Task: estimate the r²SCAN+rVV10 on rev-vdW-DF2 geometries result for an ordered monolayer of the alkyne C14H26 (R-C≡CH → RCC* + ½ H2, R = dodecyl) on (111) face of bare aluminum (coverage 4.15 molecules nm⁻², 2 per surface cell) (remark: this kind of calculation missed its lab check; such changes were mostly too negative; a thicker slab binds a little more weakly).
Answer: change in work function on coating -1.51 eV

Q: What does HSE06 give for the Al_Hf-Ti_Hf complex in hafnium oxide (Pca2₁) (most stable geometry for each charge state) (remark: the pair may not be bound; the supercell may bias an open shell's anisotropy; not checked against measurements)?
A: The transition level above the valence band top at a hydrostatic volume change of -1.5% (-2/-3) is 5.395 eV, the transition level above the valence band top at a hydrostatic volume change of +1.5% (-2/-3) is 5.243 eV, the transition level above the valence band top at +2% biaxial strain in the (001) plane (-2/-3) is 5.266 eV, the transition level above the valence band top at -1% strain under uniaxial stress along [100] (-2/-3) is 5.296 eV and the transition level above the valence band top at +1% strain under uniaxial stress along [100] (-2/-3) is 5.335 eV.